formula, space group, method, average net Bader charge per V atom [e], average net Bader charge per Cu atom [e]
CuV2, P2_1/m, r2SCAN, 0.32, -0.64